Relaxed structures from a DFT study of interstitial Ni at the C core of the Frank partial of vacancy type in SiC (P63mc)

They can include metastable forms and reference structures, such as a clean host or a free molecule. Learned potentials proposed many of the starting structures, and made any amorphous part.

The host after the guest has left (360 C and 360 Si atoms), relaxed in r2SCAN:
720
Lattice="15.9459 -19.0004 0.0069 16.0182 19.0004 0.1043 0 0 12.3107" pbc="T T T"
Si 17.695 -13.54 0.032
C 17.711 -11.623 0.041
Si 15.938 -10.965 0.027
C 15.942 -9.073 0.033
Si 15.997 -5.932 0.047
Si 12.593 -3.368 0.045
C 3.56 2.261 0.023
Si 21.262 -10.867 0.06
C 21.259 -8.983 0.059
Si 19.478 -8.425 0.052
C 19.492 -6.54 0.061
Si 21.246 -5.86 0.067
C 16.052 -4.063 0.065
C 21.265 -3.996 0.081
Si 17.812 -3.437 0.081
C 17.89 -1.564 0.11
C 12.74 -1.54 0.081
Si 11.035 -0.922 0.074
Si 16.15 -0.939 0.099
Si 21.369 -0.912 0.13
Si 9.174 0.924 0.095
C 11.005 0.872 0.093
C 16.12 0.927 0.122
Si 14.377 1.539 0.104
C 8.945 2.809 0.076
Si 5.369 2.944 0.055
C 14.282 3.399 0.094
C 19.487 3.422 0.125
Si 10.707 3.716 0.082
Si 21.242 3.99 0.13
Si 16.023 4.052 0.104
C 5.359 4.903 0.055
C 10.672 5.582 0.077
Si 7.106 5.747 0.066
C 21.269 5.849 0.101
C 16.003 5.926 0.095
Si 12.446 6.361 0.083
Si 17.765 6.571 0.099
C 7.123 7.656 0.062
C 12.465 8.243 0.077
C 17.768 8.464 0.088
Si 10.658 8.675 0.07
Si 15.991 9.077 0.083
Si 19.541 1.552 0.182
C 21.277 0.917 0.275
C 8.076 -3.439 1.392
C 25.257 0.462 1.352
C 16.759 -16.743 1.536
C 13.223 -14.04 1.528
Si 15.02 -13.485 1.548
C 9.729 -11.112 1.528
Si 13.285 -10.83 1.548
C 7.949 -8.415 1.517
Si 11.528 -8.172 1.54
C 11.55 -6.296 1.545
C 6.187 -5.687 1.506
Si 8.015 -5.3 1.468
Si 9.881 -3.086 1.542
C 2.64 -2.887 1.5
Si 4.48 -2.282 1.502
Si 24.235 -1.104 1.536
Si 0.757 0.332 1.507
Si 27.178 0.529 1.501
C 18.599 -14.179 1.572
Si 20.384 -13.48 1.589
C 15.039 -11.569 1.561
C 20.392 -11.561 1.593
Si 18.601 -10.979 1.582
C 18.602 -9.084 1.586
C 13.277 -8.942 1.554
C 23.93 -8.745 1.601
Si 16.834 -8.453 1.576
Si 22.125 -8.296 1.599
C 16.857 -6.566 1.586
C 22.127 -6.431 1.605
Si 13.363 -5.85 1.568
Si 18.621 -5.933 1.6
Si 23.874 -5.708 1.598
C 18.662 -4.061 1.617
C 13.433 -4.002 1.589
C 23.853 -3.888 1.594
Si 15.209 -3.426 1.607
Si 20.41 -3.401 1.625
Si 25.505 -2.977 1.594
C 29.111 -2.936 1.585
C 15.305 -1.56 1.633
C 10.052 -1.253 1.628
Si 13.578 -0.933 1.625
C 4.426 -0.327 1.574
C 30.872 -0.304 1.589
C 13.55 0.912 1.639
Si 11.794 1.473 1.633
C 6.294 2.363 1.62
C 27.354 2.518 1.585
Si 2.636 2.899 1.556
Si 29.174 3.026 1.611
Si 8.017 3.289 1.619
C 11.657 3.294 1.622
C 16.891 3.436 1.645
Si 23.869 3.797 1.578
Si 13.394 3.974 1.629
C 8.019 5.205 1.609
C 23.926 5.642 1.595
C 13.36 5.828 1.624
C 18.635 5.931 1.641
Si 25.747 5.995 1.615
Si 9.766 6.085 1.614
Si 15.117 6.53 1.63
Si 20.41 6.507 1.638
C 9.795 7.972 1.609
Si 7.982 8.377 1.599
C 15.121 8.418 1.623
C 20.416 8.389 1.628
Si 23.991 8.705 1.621
Si 13.327 8.935 1.615
Si 18.656 9.08 1.626
C 13.322 10.836 1.605
C 18.648 10.981 1.618
Si 11.515 11.295 1.599
Si 22.209 11.404 1.619
Si 16.865 11.636 1.611
C 11.502 13.211 1.592
C 16.852 13.561 1.603
Si 13.223 14.086 1.591
Si 18.653 14.185 1.607
Si 14.969 16.756 1.59
C 20.504 -1.542 1.66
Si 18.746 -0.936 1.654
C 8.82 -0.231 1.669
C 18.699 0.928 1.704
Si 16.962 1.56 1.663
C 22.084 3.36 1.675
Si 18.636 4.055 1.658
C 7.481 -0.821 1.906
Si 22.165 1.515 1.855
Si 6.125 0.433 2.051
Si 7.255 -2.566 2.82
Si 24.473 1.274 2.835
C 14.024 -16.691 3.046
C 8.862 -5.99 3.036
Si 5.34 -4.937 3.041
C 5.389 -2.971 3.024
Si 15.852 -16.09 3.072
C 15.9 -14.165 3.088
Si 17.696 -13.538 3.107
Si 12.374 -13.302 3.067
C 17.712 -11.622 3.117
C 12.382 -11.392 3.083
Si 15.938 -10.965 3.104
Si 21.26 -10.866 3.134
Si 10.637 -10.583 3.069
C 15.942 -9.072 3.111
C 21.257 -8.982 3.134
C 10.61 -8.698 3.074
Si 14.187 -8.374 3.098
Si 19.478 -8.424 3.129
Si 24.803 -8.039 3.14
Si 8.859 -7.877 3.053
C 14.215 -6.499 3.109
C 19.491 -6.539 3.138
C 24.807 -6.169 3.137
Si 15.997 -5.932 3.126
Si 21.246 -5.86 3.145
Si 10.689 -5.605 3.08
Si 26.528 -5.27 3.136
C 16.054 -4.064 3.144
C 10.755 -3.747 3.097
Si 12.587 -3.361 3.126
Si 23.001 -3.314 3.13
C 26.499 -3.341 3.132
Si 28.16 -2.336 3.118
C 23.164 -1.418 3.104
C 1.66 -0.314 3.057
C 28.05 -0.272 3.066
Si 3.469 0.323 3.095
Si 29.943 0.356 3.119
C 3.548 2.267 3.104
Si 5.35 3.008 3.144
C 24.688 3.091 3.098
Si 26.534 3.321 3.13
C 5.349 4.934 3.131
Si 7.106 5.759 3.14
Si 23.068 6.324 3.146
C 7.123 7.663 3.137
Si 10.659 8.677 3.147
C 10.666 10.559 3.138
Si 14.179 11.55 3.143
C 14.154 13.492 3.132
C 19.548 13.52 3.148
Si 15.936 14.19 3.139
C 15.903 16.119 3.133
Si 17.726 16.758 3.143
C 21.264 -3.995 3.158
Si 17.814 -3.437 3.159
C 17.896 -1.565 3.186
C 12.742 -1.535 3.167
Si 11.038 -0.909 3.166
Si 16.158 -0.939 3.174
Si 21.368 -0.912 3.207
Si 9.192 0.945 3.24
C 11.023 0.885 3.188
C 16.134 0.926 3.192
Si 14.397 1.542 3.169
C 8.954 2.82 3.165
C 14.288 3.402 3.167
C 19.486 3.422 3.202
Si 10.716 3.722 3.161
Si 21.242 3.99 3.208
Si 16.027 4.053 3.179
C 26.594 5.241 3.153
C 10.675 5.587 3.155
C 21.269 5.849 3.179
C 16.005 5.927 3.172
Si 12.449 6.364 3.161
Si 17.766 6.572 3.176
C 12.466 8.245 3.155
C 23.073 8.195 3.159
C 17.768 8.465 3.166
Si 21.321 8.955 3.164
Si 15.991 9.078 3.16
C 21.31 10.845 3.16
C 15.979 10.982 3.151
Si 19.548 11.595 3.155
Si 19.539 1.552 3.258
C 21.274 0.917 3.352
C 25.257 0.462 4.43
Si 7.998 -5.242 4.55
C 8.043 -3.345 4.48
Si 6.138 0.449 4.498
C 16.754 -16.741 4.615
C 18.596 -14.172 4.65
C 13.223 -14.039 4.606
Si 15.02 -13.484 4.625
C 15.039 -11.567 4.639
C 9.728 -11.107 4.606
Si 13.284 -10.828 4.625
C 13.273 -8.939 4.632
C 7.95 -8.395 4.594
Si 11.523 -8.163 4.617
C 11.541 -6.286 4.623
Si 13.359 -5.847 4.646
C 6.184 -5.668 4.585
Si 9.865 -3.041 4.625
C 2.64 -2.887 4.575
Si 4.472 -2.276 4.581
Si 24.235 -1.104 4.613
C 4.384 -0.325 4.64
Si 0.747 0.333 4.594
Si 27.178 0.529 4.578
Si 2.627 2.906 4.636
Si 20.376 -13.462 4.67
C 20.39 -11.549 4.67
Si 18.598 -10.974 4.659
C 18.6 -9.081 4.664
C 23.929 -8.743 4.678
Si 16.834 -8.451 4.654
Si 22.124 -8.296 4.676
C 16.857 -6.565 4.664
C 22.127 -6.43 4.682
Si 18.621 -5.932 4.678
Si 23.874 -5.708 4.676
C 18.663 -4.061 4.695
C 13.429 -4 4.666
C 23.853 -3.888 4.671
Si 15.21 -3.425 4.684
Si 20.41 -3.401 4.703
Si 25.505 -2.976 4.671
C 29.112 -2.936 4.663
C 15.318 -1.562 4.709
C 20.505 -1.542 4.738
C 10.04 -1.209 4.722
Si 13.598 -0.929 4.699
Si 18.747 -0.936 4.732
C 30.867 -0.304 4.669
C 13.598 0.915 4.704
Si 11.865 1.497 4.694
Si 16.96 1.56 4.742
C 6.279 2.419 4.705
C 27.355 2.518 4.663
Si 29.174 3.027 4.689
Si 8.015 3.322 4.694
C 11.676 3.311 4.695
C 16.89 3.437 4.723
Si 23.869 3.797 4.656
Si 13.408 3.984 4.705
Si 18.635 4.056 4.736
C 8.015 5.226 4.684
C 23.926 5.642 4.673
C 13.367 5.835 4.702
C 18.635 5.932 4.718
Si 25.747 5.997 4.693
Si 9.769 6.094 4.691
Si 15.122 6.534 4.708
Si 20.41 6.509 4.715
C 9.795 7.978 4.686
Si 7.981 8.381 4.677
C 15.123 8.421 4.7
C 20.416 8.392 4.705
Si 23.992 8.716 4.698
Si 13.329 8.937 4.692
Si 18.656 9.082 4.703
C 13.323 10.838 4.683
C 18.649 10.984 4.695
Si 11.515 11.296 4.677
Si 22.211 11.418 4.696
Si 16.865 11.638 4.689
C 11.502 13.211 4.669
C 16.853 13.561 4.68
Si 13.223 14.086 4.668
Si 18.653 14.186 4.685
Si 14.971 16.756 4.669
C 18.698 0.928 4.783
C 22.084 3.359 4.752
C 8.845 -0.121 4.861
Si 22.164 1.515 4.933
C 7.469 -0.569 5.563
Si 24.473 1.274 5.913
Si 7.224 -2.529 5.986
C 14.022 -16.69 6.124
Si 12.373 -13.301 6.145
Si 10.634 -10.577 6.147
Si 8.853 -7.853 6.133
C 8.847 -5.947 6.12
Si 5.335 -4.929 6.124
C 5.376 -2.966 6.113
C 1.673 -0.307 6.135
C 28.048 -0.272 6.144
Si 15.85 -16.088 6.151
C 15.899 -14.163 6.166
Si 17.694 -13.535 6.186
C 17.712 -11.62 6.195
C 12.38 -11.389 6.16
Si 15.938 -10.963 6.182
Si 21.258 -10.861 6.213
C 15.941 -9.071 6.188
C 21.256 -8.979 6.213
C 10.605 -8.688 6.151
Si 14.186 -8.373 6.175
Si 19.477 -8.422 6.207
Si 24.803 -8.038 6.218
C 14.215 -6.498 6.184
C 19.491 -6.538 6.216
C 24.807 -6.168 6.215
Si 15.997 -5.932 6.203
Si 21.245 -5.859 6.223
Si 10.682 -5.588 6.156
Si 26.528 -5.27 6.214
C 16.054 -4.063 6.221
C 21.265 -3.995 6.236
C 10.742 -3.728 6.172
Si 12.584 -3.354 6.202
Si 17.814 -3.437 6.236
Si 23.001 -3.314 6.208
C 26.498 -3.341 6.209
Si 28.159 -2.336 6.195
C 12.765 -1.531 6.237
C 23.164 -1.418 6.182
Si 11.075 -0.883 6.228
Si 3.501 0.337 6.167
Si 29.938 0.356 6.197
C 11.153 0.913 6.244
Si 9.377 1.088 6.246
C 3.544 2.277 6.177
C 8.984 2.885 6.234
Si 5.338 3.02 6.213
C 24.688 3.091 6.176
Si 26.534 3.321 6.208
C 14.288 3.403 6.25
Si 10.74 3.75 6.239
C 5.342 4.951 6.204
C 26.594 5.242 6.23
C 10.685 5.603 6.233
Si 7.099 5.769 6.219
C 16.006 5.928 6.25
Si 23.068 6.325 6.221
Si 12.456 6.372 6.239
C 7.121 7.67 6.215
C 12.468 8.249 6.233
C 23.073 8.197 6.231
C 17.768 8.466 6.243
Si 10.66 8.679 6.225
Si 21.322 8.959 6.24
Si 15.992 9.079 6.238
C 10.666 10.561 6.216
C 21.311 10.852 6.237
C 15.979 10.984 6.229
Si 14.179 11.551 6.221
Si 19.548 11.597 6.233
C 14.155 13.494 6.21
C 19.547 13.523 6.227
Si 15.938 14.192 6.217
C 15.909 16.121 6.211
Si 17.735 16.765 6.225
C 17.897 -1.565 6.266
Si 16.159 -0.939 6.255
Si 21.368 -0.912 6.285
C 16.134 0.927 6.277
Si 14.397 1.543 6.259
Si 19.538 1.552 6.337
C 19.486 3.422 6.28
Si 21.241 3.99 6.285
Si 16.027 4.054 6.26
C 21.269 5.85 6.256
Si 17.766 6.572 6.254
C 21.274 0.917 6.43
C 7.509 -0.238 7.083
C 25.256 0.462 7.508
C 8.018 -3.268 7.649
C 16.753 -16.74 7.692
C 18.596 -14.172 7.729
C 13.224 -14.039 7.683
Si 15.02 -13.484 7.704
Si 20.376 -13.459 7.749
C 15.039 -11.567 7.716
C 9.727 -11.108 7.681
Si 18.598 -10.974 7.739
Si 13.284 -10.828 7.703
C 18.6 -9.08 7.742
C 13.274 -8.939 7.708
Si 16.834 -8.451 7.732
C 7.948 -8.4 7.665
Si 11.524 -8.163 7.691
C 16.857 -6.565 7.741
C 11.543 -6.286 7.692
Si 13.36 -5.846 7.72
C 6.184 -5.662 7.667
Si 7.991 -5.211 7.662
C 13.43 -3.999 7.74
C 23.853 -3.888 7.749
Si 9.854 -3.018 7.701
Si 25.505 -2.976 7.749
C 2.653 -2.879 7.661
C 29.111 -2.936 7.74
Si 4.499 -2.263 7.673
C 10.039 -1.185 7.739
Si 24.235 -1.104 7.691
C 4.411 -0.3 7.697
C 30.866 -0.304 7.745
C 8.864 -0.041 7.7
Si 0.745 0.334 7.664
Si 27.178 0.529 7.657
C 27.355 2.518 7.741
Si 2.627 2.907 7.711
Si 23.869 3.797 7.733
C 23.926 5.642 7.749
C 11.502 13.211 7.747
Si 13.223 14.086 7.746
Si 14.97 16.756 7.745
C 20.39 -11.547 7.752
C 23.929 -8.742 7.757
Si 22.123 -8.295 7.755
C 22.126 -6.43 7.76
Si 18.621 -5.932 7.755
Si 23.874 -5.708 7.754
C 18.663 -4.061 7.773
Si 15.21 -3.425 7.761
Si 20.41 -3.401 7.781
C 15.316 -1.561 7.79
C 20.505 -1.542 7.817
Si 13.595 -0.928 7.782
Si 18.747 -0.936 7.812
C 13.593 0.916 7.807
Si 11.857 1.495 7.805
Si 16.96 1.56 7.825
C 6.254 2.481 7.754
Si 29.174 3.027 7.767
Si 8.013 3.333 7.77
C 11.674 3.31 7.785
C 16.89 3.437 7.803
C 22.084 3.359 7.83
Si 13.406 3.983 7.789
Si 18.635 4.056 7.815
C 8.015 5.234 7.762
C 13.367 5.835 7.781
C 18.635 5.932 7.796
Si 25.747 5.997 7.769
Si 9.769 6.097 7.77
Si 15.122 6.534 7.787
Si 20.41 6.509 7.792
C 9.795 7.98 7.764
Si 7.981 8.382 7.756
C 15.123 8.421 7.778
C 20.416 8.391 7.779
Si 23.991 8.714 7.77
Si 13.329 8.938 7.771
Si 18.656 9.082 7.78
C 13.323 10.838 7.761
C 18.648 10.983 7.772
Si 11.515 11.296 7.755
Si 22.213 11.419 7.775
Si 16.865 11.639 7.767
C 16.855 13.564 7.759
Si 18.657 14.191 7.766
C 18.698 0.928 7.863
Si 6.116 0.554 8.015
Si 22.164 1.515 8.01
Si 24.473 1.274 8.991
C 14.024 -16.69 9.203
Si 15.852 -16.089 9.23
C 15.9 -14.165 9.245
Si 12.374 -13.302 9.222
C 12.382 -11.392 9.237
Si 10.637 -10.584 9.223
C 10.611 -8.699 9.225
Si 8.861 -7.881 9.2
C 8.863 -5.997 9.184
Si 10.687 -5.602 9.225
Si 5.336 -4.941 9.21
C 10.75 -3.741 9.235
C 5.378 -2.979 9.223
C 1.659 -0.313 9.207
C 28.05 -0.272 9.223
Si 3.466 0.326 9.233
Si 17.696 -13.537 9.266
C 17.712 -11.621 9.274
Si 15.939 -10.964 9.26
Si 21.259 -10.864 9.295
C 15.942 -9.072 9.266
C 21.257 -8.981 9.292
Si 14.187 -8.374 9.252
Si 19.477 -8.423 9.285
Si 24.803 -8.039 9.296
C 14.215 -6.499 9.259
C 19.491 -6.538 9.294
C 24.807 -6.168 9.293
Si 15.997 -5.932 9.28
Si 21.245 -5.86 9.301
Si 26.528 -5.27 9.292
C 16.054 -4.063 9.298
C 21.265 -3.995 9.314
Si 12.583 -3.358 9.274
Si 17.814 -3.437 9.314
Si 23.001 -3.314 9.286
C 26.499 -3.341 9.287
Si 28.16 -2.336 9.273
C 17.895 -1.565 9.345
C 12.737 -1.532 9.307
C 23.164 -1.418 9.26
Si 11.031 -0.903 9.301
Si 16.158 -0.939 9.334
Si 29.942 0.356 9.276
C 11.027 0.89 9.323
Si 9.195 0.961 9.299
Si 14.396 1.542 9.347
C 3.545 2.274 9.255
C 8.955 2.834 9.304
Si 5.338 3.039 9.295
C 24.688 3.091 9.253
Si 26.534 3.321 9.285
C 14.288 3.402 9.332
Si 10.715 3.725 9.316
Si 16.026 4.053 9.34
C 5.343 4.955 9.293
C 26.594 5.241 9.307
C 10.676 5.59 9.31
Si 7.104 5.766 9.302
C 21.269 5.849 9.333
C 16.005 5.927 9.328
Si 23.068 6.324 9.298
Si 12.449 6.365 9.317
Si 17.766 6.572 9.332
C 7.122 7.668 9.296
C 12.466 8.245 9.31
C 23.073 8.195 9.307
C 17.768 8.465 9.321
Si 10.659 8.677 9.304
Si 21.321 8.953 9.315
Si 15.991 9.078 9.316
C 10.666 10.56 9.294
C 21.309 10.843 9.31
C 15.979 10.983 9.306
Si 14.179 11.55 9.299
Si 19.547 11.593 9.311
C 14.154 13.492 9.288
C 19.545 13.518 9.306
Si 15.936 14.19 9.294
C 15.903 16.119 9.287
Si 17.726 16.759 9.301
Si 7.25 -2.579 9.355
Si 21.368 -0.912 9.363
C 16.133 0.927 9.362
Si 19.538 1.552 9.416
C 19.486 3.422 9.359
Si 21.241 3.989 9.363
C 21.274 0.917 9.508
Si 6.142 0.399 10.415
C 25.257 0.462 10.585
C 7.951 -8.411 10.743
C 6.182 -5.7 10.744
Si 8.02 -5.348 10.74
C 8.088 -3.526 10.735
C 2.628 -2.892 10.737
Si 4.455 -2.286 10.747
Si 27.178 0.529 10.734
C 16.758 -16.742 10.772
C 18.599 -14.177 10.809
C 13.224 -14.04 10.761
Si 15.02 -13.485 10.781
Si 20.381 -13.471 10.839
C 15.04 -11.569 10.794
C 20.391 -11.555 10.834
C 9.729 -11.112 10.759
Si 18.6 -10.977 10.818
Si 13.285 -10.83 10.78
C 18.601 -9.083 10.82
C 13.276 -8.942 10.786
C 23.929 -8.745 10.835
Si 16.834 -8.452 10.809
Si 22.124 -8.297 10.833
Si 11.526 -8.17 10.768
C 16.857 -6.566 10.819
C 22.127 -6.431 10.838
C 11.547 -6.293 10.768
Si 18.621 -5.932 10.833
Si 13.361 -5.849 10.796
Si 23.874 -5.708 10.832
C 13.431 -4.001 10.814
C 23.853 -3.888 10.827
Si 15.208 -3.425 10.837
Si 9.879 -3.098 10.788
Si 25.505 -2.977 10.827
C 29.111 -2.935 10.818
C 10.042 -1.259 10.842
Si 24.235 -1.104 10.769
C 7.444 -0.929 10.808
C 4.4 -0.333 10.757
C 30.873 -0.304 10.826
C 8.802 -0.232 10.841
Si 0.758 0.332 10.751
C 6.287 2.371 10.819
C 27.355 2.518 10.818
Si 2.634 2.901 10.794
Si 29.174 3.026 10.845
Si 8.011 3.295 10.841
Si 23.869 3.797 10.811
C 8.017 5.21 10.839
C 23.926 5.641 10.827
Si 25.747 5.995 10.847
Si 9.766 6.087 10.847
C 9.795 7.973 10.842
Si 7.982 8.378 10.836
Si 23.992 8.706 10.848
Si 13.328 8.935 10.849
C 13.322 10.836 10.839
Si 11.515 11.295 10.833
Si 16.864 11.636 10.845
C 11.502 13.211 10.825
C 16.85 13.559 10.836
Si 13.223 14.086 10.824
Si 18.649 14.182 10.843
Si 14.97 16.756 10.824
C 18.662 -4.061 10.85
Si 20.41 -3.401 10.859
C 15.304 -1.56 10.864
C 20.504 -1.542 10.895
Si 13.577 -0.932 10.854
Si 18.746 -0.936 10.89
C 13.554 0.912 10.874
C 18.698 0.928 10.942
Si 11.801 1.477 10.868
Si 16.96 1.56 10.904
C 11.659 3.297 10.859
C 16.89 3.437 10.882
C 22.084 3.359 10.907
Si 13.395 3.975 10.865
Si 18.636 4.056 10.893
C 13.361 5.829 10.858
C 18.635 5.931 10.874
Si 15.118 6.531 10.864
Si 20.41 6.508 10.87
C 15.121 8.418 10.855
C 20.416 8.39 10.858
Si 18.656 9.08 10.858
C 18.648 10.98 10.85
Si 22.204 11.398 10.853
Si 22.165 1.515 11.087
Si 7.249 -2.546 12.129
Si 24.473 1.273 12.068
C 14.024 -16.691 12.28
Si 15.852 -16.09 12.307
C 15.899 -14.165 12.322
Si 12.374 -13.304 12.3
C 12.384 -11.395 12.315
Si 10.64 -10.59 12.302
C 10.618 -8.709 12.306
Si 14.187 -8.374 12.33
Si 8.867 -7.907 12.289
C 14.215 -6.499 12.339
C 8.88 -6.042 12.277
Si 10.696 -5.624 12.31
Si 5.339 -4.944 12.278
C 10.77 -3.768 12.325
C 5.378 -2.984 12.265
C 23.165 -1.418 12.337
C 1.697 -0.312 12.291
C 28.05 -0.272 12.299
Si 3.543 0.33 12.318
C 24.688 3.091 12.331
Si 24.804 -8.04 12.373
C 24.807 -6.169 12.37
Si 26.528 -5.27 12.37
Si 23.001 -3.314 12.364
C 26.499 -3.341 12.365
Si 28.159 -2.336 12.35
Si 29.942 0.356 12.353
Si 26.534 3.32 12.363
C 26.594 5.24 12.385
Si 23.068 6.323 12.377
C 23.074 8.193 12.387
Si 21.321 8.949 12.396
C 10.666 10.558 12.372
C 21.307 10.837 12.393
C 15.979 10.981 12.384
Si 14.179 11.55 12.376
Si 19.547 11.591 12.389
C 14.153 13.492 12.366
C 19.545 13.515 12.382
Si 15.936 14.19 12.372
C 15.904 16.12 12.367
Si 17.727 16.761 12.38
